DFT results

[r2SCAN+rVV10] hydroxyl-covered monoclinic HfO2(-111) with OH densities of 2.3 nm⁻² (terminal) and 2.3 nm⁻² (bridging), surface O atom (bonded to Hf, and to Hf of the adsorbate; accepting an H bond from O; 0.1 Å above the adsorbate-free surface's top heavy atom) beside the adsorbed product of the step O-H* + Hf(MeCp)2Me(OMe) → O-Hf(MeCp)2(OMe)* + CH4, coverage 0.76 per nm² (remark: the product may have lower forms): oxygen–hafnium bond length = 2.03 angstrom, surface–adsorbate O–Hf bond length = 1.93 angstrom, accepted H-bond length (H···acceptor, O donor) = 2.05 angstrom